Calculated properties

With r2SCAN+rVV10, we obtain for the etch step (*O)3Si(OH) + HF(g) → (*O)2SiF(OH) + *OH (HF breaking the Si-O back bond) on hydroxylated α-cristobalite SiO2(101) with 4.9 single silanols per nm² (1.63 nm² surface cell) (remark: not checked against measurements) an adsorption energy before reaction (negative if bound) of -0.72 eV, a reaction energy (from the separated reactants to the product) of 0.06 eV and a reaction energy (from the separated reactants to the product, at the best site found) of -0.47 eV.
With rev-vdW-DF2//r2SCAN+rVV10, we obtain for the etch step *Ti + *NH2 + HF(g) → *Ti-F + NH3(g) (HF turning NH2 into NH3; once the site has reacted with 2 HF) on bare TiN(100) (1.16 nm² cell) (remark: not checked against measurements) an adsorption energy before reaction (negative if bound) of -0.60 eV, a reaction energy (from the separated reactants to the separated products) of -0.59 eV and a reaction energy (from the separated reactants to the separated products, at the best site found) of -0.69 eV.
With RPBE//r2SCAN+rVV10, we obtain for the reaction C2H2(g) → C2H2* (addition to dangling bonds; one C atom bonds to the bare site) at a bare C atom on otherwise H-passivated C(111) diamond surface (C-H at a neighbouring site, 0.88 nm² periodic surface cell) (remark: not checked against measurements) an adsorption energy before reaction (negative if bound) of 0.04 eV and a reaction energy (from the separated reactants to the product) of -0.21 eV.
With r2SCAN+rVV10, we obtain for the etch step HF(g) → F (on 1 Al) + H (on 1 O) (HF splitting its H-F bond, starting over Al and O) on bare a-Al2O3 slab (1.11 nm² surface cell) (remark: not checked against measurements; one patch of a glass that a learned potential made) an adsorption energy before reaction (negative if bound) of -1.00 eV and a reaction energy (from the separated reactants to the product) of -2.61 eV.
Calculations on the etch step (*Ge)(*Si)(*SiH)SiH + H2O2(g) → (*Ge)(*Si)SiH(OH) + *SiH(OH) (H2O2 breaking the Si-Si dimer bond; Ge in place of one of the site's Si neighbours) on Si(100)-(2×1):H with one H on each dimer atom (1.18 nm² surface cell) with r2SCAN+rVV10 (remark: not checked against measurements) yield an adsorption energy before reaction (negative if bound) of -0.26 eV and a reaction energy (from the separated reactants to the product) of -5.31 eV.
With RPBE//r2SCAN+rVV10, we obtain for the etch step (*N)2(*NH)SiCl + HF(g) → (*N)2(*NH)SiF + HCl(g) (HF replacing Cl) on β-Si3N4(0001) with 6.0 NH2 and 6.0 NH per nm² (1.50 nm² cell) (remark: not checked against measurements) an adsorption energy before reaction (negative if bound) of -0.26 eV, a reaction energy (from the separated reactants to the separated products) of -0.68 eV, a reaction energy (from the separated reactants to the adsorbed products, before desorption) of -0.74 eV and a desorption energy of the gaseous product of 0.07 eV.
Calculations on the reaction SiCl4(g) → SiCl3* + Cl* (dissociative adsorption) at two neighbouring atoms of a step's edge (bare C and bare C) on 4H-SiC(0001) with bilayer-height steps and H termination away from the reaction site (2.62 nm² surface cell) with HSE06-D3(BJ)//r2SCAN+rVV10 (remark: not checked against measurements) yield an adsorption energy before reaction (negative if bound) of -0.52 eV and a reaction energy (from the separated reactants to the product) of -1.65 eV.
Calculations on the reaction H2O(g) → OH* + H* (dissociative adsorption; OH goes to the Al rest atom and H to the Al adatom) at an adatom and the nearest rest atom (bare Al and bare Al) on AlN(0001)-2x2 (clean, with Al adatoms) (1.00 nm² supercell) with HSE06-D3(BJ)//r2SCAN+rVV10 (remark: not checked against measurements) yield an adsorption energy before reaction (negative if bound) of -1.83 eV and a reaction energy (from the separated reactants to the product) of -2.65 eV.